- Ti₁₁Au₄Zn₉ (Cmmm): DFT-r2SCAN mean Bader charge (Ti) 1.14 e, mean Bader charge (Au) -1.39 e, mean Bader charge (Zn) -0.78 e
- CoPt₉Ga₂ (P4/mmm): DFT-r2SCAN nearest neighbours (Co–Pt) 2.73 Å, nearest neighbours (Pt–Pt) 2.73 Å, nearest neighbours (Pt–Ga) 2.75 Å